Simulation summary

zinc-blende CdS was studied in GW (G₀W₀@PBEsol), where its calculated smallest direct gap equals 1.874 eV. Experiment gives it a band gap of 2.5 eV (cubic, direct).

Within PBE, 2H-AlN is found to have a calculated smallest direct gap of 4.006 eV. As measured, it has a band gap of 6.2 eV (2H, 300 K).

Within GW (G₀W₀@PBE), cubic LiI (space group Pm-3m) is found to have a calculated smallest direct gap of 3.429 eV. Experimentally, LiI (Fm-3m) has a band gap of 5.9 eV.

rock-salt CaO was studied in WC, where its calculated smallest direct gap equals 3.922 eV. Measurements on it find a smallest direct gap of 6.88 eV (NaCl structure, 2 K, at X).

tetragonal In2GaP2As (space group I-4m2) was studied in HSE06@PBE, where its calculated smallest direct gap equals 1.131 eV.

Within PBE+SOC, zinc-blende ZnSe (space group F-43m) is found to have a calculated smallest direct gap of 1.076 eV. In the lab, it shows a band gap of 2.58 eV (298 K, direct).

Within LDA, orthorhombic SiS2 ((100)-plane biaxial strain: -2.4%) is found to have a calculated smallest direct gap of 2.558 eV.

Within mBJ, trigonal Zn2SSe (space group P3m1) ((0001)-plane biaxial strain: +0.8%) is found to have a calculated smallest direct gap of 3.101 eV.